DFT results

bare (0001)-oriented ruthenium surface, surface Ru atom (bonded to H and 9 Ru; level with the adsorbate-free surface's top heavy atom) beside reacted RuCpEt(CO)2 (split into C8H10ORu (on Ru) and CO (on Ru)), coverage 0.99 × 10¹⁴ cm⁻²; PBEsol ΔSCF on r2SCAN+rVV10 geometries (remark: its lab check passed, but had no case like this; other products may be lower); binding energy of the Ru 3d5/2 photoemission line (zero at the Fermi level, calibrated using one measured line): 279.72 eV; ΔBE(Ru 3d5/2) vs. the substrate peak: -0.27 eV